Computed values

NbNi2 [P6/mmm] by DFT (LDA) => E_form -0.18 eV atom⁻¹
Ga2Se2Te [I41md], under uniaxial strain of +1% in the [001] direction by DFT (r2SCAN) (remark: without LO-TO splitting) => highest phonon wavenumber at q = 0 (without LO–TO splitting) 284 1/cm
Ag2AuCu [P4/mmm] by OFR2 => DOS within ~0.2 eV of EF 0.269 states/eV per atom, average band velocity magnitude at EF 9.977 10⁵ m/s
rhombohedral Ba2BiTaO6, (10-10) plane strained biaxially by +1% by DFT (r2SCAN) => energy relative to the unstrained structure 0.298 meV/atom, average in-plane normal stress (+ tensile, − compressive) 1.178 GPa
ZrRhNiCu [Pmmm] by HSEsol (remark: without LO-TO splitting) => highest phonon wavenumber at q = 0 (without LO–TO splitting) 247 1/cm
ZnCdSn3O8 [Cm] by r2SCAN+D3(BJ)-ATM => one-third of the trace of the high-frequency dielectric tensor 3.950, long-wavelength index of refraction (isotropic average) 1.987
LiIrO2 [R-3m] by hybrid DFT (HSE06) => electron effective mass m* 0.95 mₑ
ordered Sr0.25Ca0.75S [R-3m] by DFT-PBEsol => θD from elastic constants 419.9 K